Calculated properties

[Mg(C₆H₄O₂)(OH)(H₂O)₂]⁻ dissolved in water, trigonal bipyramidal, singlet, ligand bound by 2 phenolic O; ligand, in any protonation state: catecholate | ωB97M-V/SMD//B3LYP-D4 with no outer waters | HOMO eigenvalue: -6.885 eV | E(LUMO) (may correspond to a diffuse state): 0.698 eV | ΔE_solv (continuum model): -383.0 kJ mol⁻¹ | dipole moment relative to the centre of mass: 11.33 D
aqueous [Fe(C3H2O4)3]³⁻, octahedral, sextet, ligand bound by 6 carboxyl O; ligand, in any protonation state: malonate | ωB97M-V/SMD//B3LYP-D4 with no outer waters | HOMO eigenvalue: -9.655 eV | E(LUMO) (may correspond to a diffuse state): -0.591 eV | ΔE_solv (continuum model): -1382.4 kJ mol⁻¹ | dipole moment relative to the centre of mass: 4.50 D
[AgBr(H₂O)₂](aq), distorted T-shaped, singlet | ωB97M-V/SMD//B3LYP-D4 with no outer waters | HOMO eigenvalue: -9.109 eV | E(LUMO) (may correspond to a diffuse state): 0.406 eV | ΔE_solv (continuum model): -109.2 kJ mol⁻¹ | dipole moment: 11.90 D
[Sn(SO₄)(OH)(H₂O)₂]⁻ dissolved in water, distorted seesaw, singlet, ligand bound by 1 sulfuryl O; ligand, in any protonation state: sulfate | ωB97M-V/SMD//B3LYP-D4 with no outer waters | HOMO eigenvalue: -9.475 eV | E(LUMO) (may correspond to a diffuse state): 0.827 eV | ΔE_solv (continuum model): -318.0 kJ mol⁻¹ | dipole moment relative to the centre of mass: 14.36 D
aqueous [Zr(C10H14N2O8)(H2O)2]²⁺, dodecahedral, singlet, ligand bound by 2 amine N and 4 carboxyl O, protonated at carboxyl O ×2; ligand, in any protonation state: ethylenediaminetetraacetate | ωB97M-V/SMD//B3LYP-D4 with no outer waters | HOMO eigenvalue: -10.739 eV | E(LUMO) (may correspond to a diffuse state): 0.152 eV | ΔE_solv (continuum model): -909.5 kJ mol⁻¹ | dipole moment relative to the centre of mass: 20.97 D
monocation [Bi(C₂H₄NO₂)₂(H₂O)₃]⁺ in water solution, roughly pentagonal bipyramidal, singlet, ligand bound by 2 amine N and 2 carboxyl O; ligand, in any protonation state: glycinate | ωB97M-V/SMD//B3LYP-D4 with no outer waters | HOMO eigenvalue: -9.919 eV | E(LUMO) (may correspond to a diffuse state): 0.538 eV | ΔE_solv (continuum model): -436.1 kJ mol⁻¹ | dipole moment relative to the centre of mass: 19.58 D
aqueous [Hf(C5HF6O2)(OH)3(H2O)], distorted octahedral, singlet, ligand bound by 2 carbonyl O; ligand, in any protonation state: hexafluoroacetylacetonate | ωB97M-V/SMD//B3LYP-D4 with no outer waters | HOMO eigenvalue: -9.803 eV | E(LUMO) (may correspond to a diffuse state): -0.624 eV | ΔE_solv (continuum model): -114.1 kJ mol⁻¹ | dipole moment: 8.29 D
aqueous [Ce(C2H6O7P2)(H2O)6]⁺, capped square antiprismatic, doublet, ligand bound by 1 alcohol OH and 2 phosphoryl O, protonated at coordinated alcohol O and phosphoryl O ×2; ligand, in any protonation state: 1-hydroxyethane-1,1-diphosphonate | ωB97M-V/SMD//B3LYP-D4 with no outer waters | HOMO eigenvalue: -8.949 eV | E(LUMO) (may correspond to a diffuse state): 0.299 eV | ΔE_solv (continuum model): -592.0 kJ mol⁻¹ | dipole moment relative to the centre of mass: 33.43 D
[Ba(C₂O₄)(OH)(H₂O)₆]⁻ dissolved in water, distorted dodecahedral, singlet, ligand bound by 1 carboxyl O; ligand, in any protonation state: oxalate | ωB97M-V/SMD//B3LYP-D4 with no outer waters | HOMO eigenvalue: -9.181 eV | E(LUMO) (may correspond to a diffuse state): 0.411 eV | ΔE_solv (continuum model): -419.9 kJ mol⁻¹ | dipole moment relative to the centre of mass: 24.23 D
monocation [Mo(C₄H₄O₆)(H₂O)₃]⁺ in water solution, octahedral, quartet, ligand bound by 1 alcohol OH and 2 carboxyl O, protonated at alcohol O and coordinated alcohol O; ligand, in any protonation state: L-tartrate | ωB97M-V/SMD//B3LYP-D4 with no outer waters | HOMO eigenvalue: -8.891 eV | E(LUMO) (may correspond to a diffuse state): 0.407 eV | ΔE_solv (continuum model): -512.3 kJ mol⁻¹ | dipole moment relative to the centre of mass: 26.92 D
aqueous [Au(C2H4NO2)(OH)(H2O)]⁺, square planar, singlet, ligand bound by 1 amine N and 1 carboxyl O; ligand, in any protonation state: glycinate | ωB97M-V/SMD//B3LYP-D4 with no outer waters | HOMO eigenvalue: -10.846 eV | E(LUMO) (may correspond to a diffuse state): -1.344 eV | ΔE_solv (continuum model): -386.6 kJ mol⁻¹ | dipole moment relative to the centre of mass: 8.80 D
[Co(C₂O₄)₂(H₂O)₂]⁻ dissolved in water, octahedral, singlet, ligand bound by 4 carboxyl O; ligand, in any protonation state: oxalate | ωB97M-V/SMD//B3LYP-D4 with no outer waters | HOMO eigenvalue: -10.094 eV | E(LUMO) (may correspond to a diffuse state): -0.147 eV | ΔE_solv (continuum model): -363.3 kJ mol⁻¹ | dipole moment relative to the centre of mass: 18.45 D
[Ta(C₆H₆NO₆)(OH)₂(H₂O)](aq), pentagonal bipyramidal, singlet, ligand bound by 1 amine N and 3 carboxyl O; ligand, in any protonation state: nitrilotriacetate | ωB97M-V/SMD//B3LYP-D4 with no outer waters | HOMO eigenvalue: -10.464 eV | E(LUMO) (may correspond to a diffuse state): 0.325 eV | ΔE_solv (continuum model): -186.1 kJ mol⁻¹ | dipole moment: 9.36 D
[Sb(H₃SiO₄)(OH)₅]⁻ dissolved in water, octahedral, singlet, ligand bound by 1 O, protonated at O ×3; ligand, in any protonation state: silicate | ωB97M-V/SMD//B3LYP-D4 with no outer waters | HOMO eigenvalue: -10.628 eV | E(LUMO) (may correspond to a diffuse state): 0.323 eV | ΔE_solv (continuum model): -297.3 kJ mol⁻¹ | dipole moment relative to the centre of mass: 6.05 D
[Cd(C₆H₅O₇)(OH)(H₂O)]²⁻ anion in water, roughly trigonal bipyramidal, singlet, ligand bound by 1 alcohol OH and 2 carboxyl O, protonated at coordinated alcohol O; ligand, in any protonation state: citrate | ωB97M-V/SMD//B3LYP-D4 with no outer waters | HOMO eigenvalue: -9.472 eV | E(LUMO) (may correspond to a diffuse state): 0.704 eV | ΔE_solv (continuum model): -766.7 kJ mol⁻¹ | dipole moment relative to the centre of mass: 10.96 D
monocation [Zr(HPO₄)(OH)(H₂O)₄]⁺ in water solution, pentagonal bipyramidal, singlet, ligand bound by 2 phosphoryl O, protonated at phosphoryl O; ligand, in any protonation state: phosphate | ωB97M-V/SMD//B3LYP-D4 with no outer waters | HOMO eigenvalue: -10.729 eV | E(LUMO) (may correspond to a diffuse state): 0.384 eV | ΔE_solv (continuum model): -583.4 kJ mol⁻¹ | dipole moment relative to the centre of mass: 31.35 D